First-principles data

AlCaAs (P3m1), neutral aluminum vacancy defect (Vac_Al), 27-atom cell, chemical potentials of the pure elements
functional: vdW-DF-cx
remark: doubtful: it includes the strain energy of another functional's geometry
defect formation energy: 0.31 eV

GeSb2Se4 (R3m), neutral antisite germanium on the selenium sublattice (Ge_Se) (next to 3 Ge), 28-atom cell, chemical potentials of the pure elements
functional: vdW-DF
remark: doubtful: it includes the strain energy of another functional's geometry
defect formation energy: 1.63 eV

NbTaTiC3 (Cm), neutral niobium vacancy defect (Vac_Nb), +0.75% biaxial (10-10) strain, 24-atom supercell, elemental reference states
functional: r2SCAN meta-GGA
defect formation energy: 5.37 eV

rutile hafnium(IV) oxide, neutral interstitial hydrogen atom (H_i), 24-atom supercell, O-rich conditions
functional: r2SCAN meta-GGA
remark: doubtful: it includes the strain energy of another functional's geometry
defect formation energy: 2.83 eV

ordered TiSi0.5Ge0.5 (P2/m), neutral silicon vacancy defect (Vac_Si), 24-atom cell, chemical potentials of the pure elements
functional: r2SCAN meta-GGA
remark: doubtful: it includes the strain energy of another functional's geometry
defect formation energy: 2.04 eV

NiTiGe (Pnma), neutral nickel vacancy defect (Vac_Ni), 24-atom cell, chemical potentials of the pure elements
functional: GGA-PBEsol
defect formation energy: 1.81 eV

aluminium nitride, neutral aluminum vacancy defect (Vac_Al), 36-atom supercell, Al-rich conditions
functional: PET-OMat-S (machine-learned potential)
defect formation energy: 9.48 eV

Ta3NbSi4C8 (I-4m2), neutral Si-on-Ta antisite (site 2 of 2), 32-atom cell, from the pure elements
functional: GGA-PBE
remark: doubtful: it includes the strain energy of another functional's geometry
defect formation energy: -0.98 eV